Computed values

We ran WC on monoclinic VPtNi(001) surface (space group C2/c) (10.7 Å thick layer) (remark: doubtful: it includes the strain energy of another functional's geometry) and found that its γ_surf is 2.31 J/m^2.

We ran PBEsol on tetragonal K4Mg4SbAs3 (space group I4mm) and found that its bulk modulus K is 27 GPa.